Calculated properties

At the HSE06@PBE level, C3Si (R3m) shows a calculated band gap of 2.44 eV.
At the mBJ level, lithium metatantalate (C2/c) shows a calculated band gap of 5.56 eV. As measured, LiTaO3 (R3c) has a band gap of 4.7 eV.
According to GW (G₀W₀@PBE), cubic strontium titanium trioxide (Pm-3m) (+1% [111] uniaxial strain) has a calculated band gap of 3.36 eV. In the lab, unstrained SrTiO3 (Pm-3m) shows a band gap of 3.2 eV (298 K).
According to GGA-PBE, CdS2 (Pa-3) (at the lattice parameters of ZnS2) has a calculated band gap of 1.23 eV.
According to GW (G₀W₀@PBE), ordered In0.25Ga0.5Al0.25P (Amm2) (under biaxial strain of -1% in the (100) plane) has a calculated band gap of 1.94 eV.
At the r2SCAN+SOC level, Cu2ZnSnS4 (I-4) shows a calculated band gap of 0.30 eV.
According to LDA, Au5Pb2O6 (P-31m) has a calculated band gap of 0.00 eV.
At the SCAN level, ReWS2Se2 (P3m1) shows a calculated band gap of 0.00 eV.
At the HSEsol level, ordered BaHg0.5Zn0.5O2 (P4/mmm) (under biaxial strain of -1% in the (001) plane) shows a calculated band gap of 0.51 eV.
At the GGA-PBEsol level, TaVO5 (I4mm) (pressurized to 12 GPa) shows a calculated band gap of 0.26 eV.
According to HSE06@PBE, SnCO4 (C2) has a calculated band gap of 3.92 eV.
At the GLLB-SC level, ordered In0.25Ga0.625Al0.125N (Cm) shows a calculated band gap of 2.25 eV.
At the LDA level, ordered Cd0.5Zn0.5O (P3m1) (under biaxial strain of +1% in the (0001) plane) shows a calculated band gap of 0.00 eV.
At the GGA-PBE level, Ta6NiZn (Pm-3) shows a calculated band gap of 0.00 eV.
According to r2SCAN+rVV10, V2WHf2C5 (R-3m) has a calculated band gap of 0.00 eV.
At the r²SCAN level, InAlSb2 (Cm) (-0.5% biaxial strain in the (100) plane) shows a calculated band gap of 0.00 eV.
According to GGA-PBE, a 2D form of ordered In0.5Ga0.5S has a calculated band gap of 1.88 eV.
According to HSE06, PbSiP2 (R3m) (at 1 GPa) (remark: doubtful: the step to a band edge, which was taken from another method's bands, may not hold here) has a calculated band gap of 0.58 eV.
According to HSE06@PBE, CdAl2Se2Te2 (C2) has a calculated band gap of 2.33 eV.
According to HSE06, protactinium(V) oxybromide (C2/m) has a calculated band gap of 3.15 eV.
According to GLLB-SC, TiSiC2 (P3m1) has a calculated band gap of 1.97 eV.
At the HSE06@PBE level, anti-Ruddlesden-Popper Sr4Sb2O (I4/mmm) (applied [100]–[001] shear of +4.5%) shows a calculated band gap of 1.55 eV.
At the GGA-PBEsol level, In6PAs3Sb2 (P3m1) (under biaxial strain of +2.4% in the (0001) plane) shows a calculated band gap of 0.00 eV.
According to r²SCAN, ordered Hf0.25Zr0.75S2 (P-43m) has a calculated band gap of 1.28 eV.
According to HSEsol, TiCr2NbO8 (Cmmm) has a calculated band gap of 0.00 eV.
According to GGA-PBEsol, NbTiN2 (P-6m2) has a calculated band gap of 0.00 eV.
According to HSE06, cubic antiperovskite lithium oxide chloride (under biaxial strain of +1.5% in the (111) plane) has a calculated band gap of 6.40 eV.
According to HSE06, a 2D form of ordered SnSeTe0.25S0.75 (at the lattice parameters of Zr4Se4TeS3) has a calculated band gap of 1.29 eV.
According to GW (G₀W₀@PBE), cubic boron nitride (under biaxial strain of +1% in the (001) plane) has a calculated band gap of 5.75 eV. As measured, unstrained BN (zincblende, F-43m) has a band gap of 6.4 eV (300 K, indirect).
According to GGA-PBEsol, elpasolite cesium lithium lanthanum chloride (pressurized to 4 GPa) has a calculated band gap of 4.87 eV.
At the HSE06@PBE level, a 2D form of molybdenum(IV) telluride shows a calculated band gap of 1.61 eV.
At the LDA level, ordered CoGe0.25Si0.75 (R3) (+2% uniaxial deformation along [11-20], cell otherwise fixed) shows a calculated band gap of 0.00 eV.